{"formula": "amorphous SiO₂ film surface with an areal OH density of 4.1/nm²", "case": "reaction O-[C3H9Si]* + Hf(MeCp)2Me(OMe) → O-Hf(MeCp)2(OMe)* + [C3H9Si]Me (Hf(MeCp)2Me(OMe) = methoxo(methyl)bis(methylcyclopentadienyl)hafnium) at a full inhibitor layer of (dimethylamino)trimethylsilane (bound by SiMe3(NMe2) + H* → SiC3H9* + C2H7N; 2.8 per nm²), in-plane cell area 1.45 nm², pressure of the gas 10 Pa", "xc": "transition-state theory on HSE06-D3(BJ)//r2SCAN+rVV10", "remark": "not checked against measurements; from a constrained structure, not a true saddle; one patch of a glass that a learned potential made; the slab has a lower form; with estimated vibrations", "log10 of the first-order rate constant for reaction of the adsorbed species, in s⁻¹, at 250 °C": -26.6}
{"formula": "clean Ru(0001) surface", "case": "reaction [I]* + HfCp(NMe2)3 → NMe2* + [I]Hf(C5H5)(NMe2)2 (HfCp(NMe2)3 = (cyclopentadienyl)tris(dimethylamido)hafnium) at a full inhibitor layer of iodoethane (bound by EtI → C2H4* + I* + ½ H2; 2.5 per nm²), in-plane cell area 1.57 nm², pressure of the gas 10 Pa", "xc": "transition-state theory on rev-vdW-DF2//r2SCAN+rVV10", "remark": "not checked against measurements; from a constrained structure, not a true saddle; with estimated vibrations", "log10 of the first-order rate constant for reaction of the adsorbed species, in s⁻¹, at 250 °C": -14.0}
{"formula": "amorphous HfO2 with 6.7 OH per nm²", "case": "reaction Hf(NMe2)4 → HfC8H24N4(H)* (in which the surface's O-H bond parts, with what it took from the surface in brackets; Hf(NMe2)4 = tetrakis(dimethylamido)hafnium) at a full inhibitor layer of (diethylamino)trimethylsilane (bound by SiMe3(NEt2) + H* → SiC3H9* + C4H11N; 2.5 per nm²), less one molecule per cell,, 1.19 nm² cell, gas at 10 Pa", "xc": "transition-state theory on rev-vdW-DF2//r2SCAN+rVV10", "remark": "not checked against measurements; one patch of a glass that a learned potential made; with estimated vibrations", "log10 of the first-order rate constant for reaction of the adsorbed species, in s⁻¹, at 250 °C": 6.2}
{"formula": "amorphous Si3N4 with 4.3 NH2 and 4.3 NH per nm²", "case": "reaction [C11H19O2]* + MoCl5 → Cl* + [C11H19O2]MoCl4 at a full inhibitor layer of 2,2,6,6-tetramethyl-3,5-heptanedione (enol) (bound by Hthd + NH2* → C11H19O2* + NH3; 1.7 per nm²), 1.16 nm² cell, gas at 10 Pa", "xc": "transition-state theory on rev-vdW-DF2//r2SCAN+rVV10", "remark": "not checked against measurements; a structure isn't fully relaxed; from a constrained structure, not a true saddle; its edge-sharing tetrahedra may be unusually reactive; its electronic state is in doubt; one patch of a glass that a learned potential made; the slab has a lower form; with estimated vibrations", "log10 of the first-order rate constant for reaction of the adsorbed species, in s⁻¹, at 400 °C": -28.3}
{"formula": "amorphous Al₂O₃ film surface with an areal OH density of 7.2/nm²", "case": "reaction O-[C3H9Si]* + MoCl5 → O-MoCl4* + [C3H9Si]Cl at a full inhibitor layer of (dimethylamino)trimethylsilane (bound by SiMe3(NMe2) + H* → SiC3H9* + C2H7N; 2.7 per nm²), in-plane cell area 1.11 nm², pressure of the gas 10 Pa", "xc": "transition-state theory on optB88-vdW//r2SCAN+rVV10", "remark": "not checked against measurements; one patch of a glass that a learned potential made; the slab has a lower form; with estimated vibrations", "log10 of the first-order rate constant for reaction of the adsorbed species, in s⁻¹, at 400 °C": 0.1}